Computed values

Crystal; Space group; System; Functional; Result
Sc3AlO; Pm-3m; +1.5% biaxial strain in the (111) plane; DFT (r2SCAN); "density of states within about 0.2 eV of the Fermi level 0.691 states/eV per atom; energy relative to the unstrained cell 5.168 meV/atom; mean in-plane stress, positive in tension 3.294 GPa"
TaAu3; Pmmn; -; r2SCAN+rVV10; density of states within about 0.2 eV of the Fermi level 0.306 states/eV per atom
tetragonal HgP4PbSi2; I-4, #82; -; DFT (r2SCAN); density of states within about 0.2 eV of the Fermi level 0.151 states/eV per atom
MgRuNi2C; P4/mmm; -; hybrid DFT (HSE06); "density of states within about 0.2 eV of the Fermi level 0.103 states/eV per atom; shear modulus (Hill average) 109.5 GPa; Young's modulus (Hill average) 279.6 GPa; elastic constant C11 343.1 GPa; elastic constant C12 108.5 GPa; elastic constant C13 117.5 GPa"
rhombohedral La2NiO6V; R-3, #148; -; DFT (LDA); "density of states within about 0.2 eV of the Fermi level 0.495 states/eV per atom; spin polarisation near the Fermi level -98.30 %; largest spin moment on one atom 1.284 μB"
tetragonal Ca2MoO4; I4/mmm, #139; with the lattice vectors of Sr2MoO4; DFT (r2SCAN); density of states within about 0.2 eV of the Fermi level 0.306 states/eV per atom
CGaMo2 MAX phase; -; +6.75% [1-100]/[11-20] shear strain; DFT-PBEsol; "density of states within about 0.2 eV of the Fermi level 0.588 states/eV per atom; energy relative to the unstrained cell 19.88 meV/atom; shear stress 7.120 GPa"
Ti2TeSe; P-6m2; on the lattice of Zr2TeSe; DFT (r2SCAN); "density of states within about 0.2 eV of the Fermi level 0.697 states/eV per atom; mean Fermi velocity 2.112 10⁵ m/s"
rhombohedral AlBa2Ir; R3m, #160; -; DFT (r2SCAN); "density of states within about 0.2 eV of the Fermi level 0.993 states/eV per atom; mean Fermi velocity 2.447 10⁵ m/s; shear modulus (Hill average) 5.04 GPa; Young's modulus (Hill average) 13.94 GPa; elastic constant C11 47.59 GPa; elastic constant C12 29.42 GPa"
tetragonal InPd7; I4/mmm, #139; pressurized to 7.5 GPa; vdW-DF-C09; density of states within about 0.2 eV of the Fermi level 1.210 states/eV per atom
orthorhombic B2Ni3; Immm, #71; -; hybrid DFT (HSE06); density of states within about 0.2 eV of the Fermi level 0.210 states/eV per atom
Ba2TcSe4; I4/mmm; +2.4% biaxial strain in the (100) plane, other dimensions held; DFT-PBEsol; "density of states within about 0.2 eV of the Fermi level 0.677 states/eV per atom; energy relative to the unstrained cell 11.16 meV/atom; mean in-plane stress, positive in tension 2.696 GPa"
cubic Ni4RhTa; F-43m, #216; (111)-plane biaxial strain: +1%; DFT-PBEsol; "density of states within about 0.2 eV of the Fermi level 1.135 states/eV per atom; energy relative to the unstrained cell 3.364 meV/atom; mean in-plane stress, positive in tension 4.406 GPa"
CuAl; R-3m; -; SCAN; "density of states within about 0.2 eV of the Fermi level 0.314 states/eV per atom; mean Fermi velocity 9.323 10⁵ m/s"
tetragonal AgTi2; I4/mmm, #139; uniaxial [001] strain of -2.25%; DFT-PBEsol; "density of states within about 0.2 eV of the Fermi level 0.610 states/eV per atom; mean Fermi velocity 3.542 10⁵ m/s"
Re2S2SeTe; -; sheet; DFT-PBEsol; density of states within about 0.2 eV of the Fermi level 0.282 states/eV per atom